clean Mo(110) compared with amorphous SiO$_{2}$ with an OH density of 4.1 nm⁻², initial uptake of MoOCl4 after the inhibitor (dimethylamino)trimethylsilane (100 Pa; a full layer wherever it stays), at 10 Pa precursor by transition-state theory on r2SCAN+rVV10 (no better than guessing on published processes) (remark: this method missed its lab check on sticking probabilities; first steps on ideal surfaces, not a film's selectivity; one patch of a glass that a learned potential made; the slab has a lower form; this approach missed its lab check on selectivity; uptake on Mo(110) may be too high) => log10 of the uptake rate ratio of Mo(110) to SiO$_{2}$ at 250 °C 18.9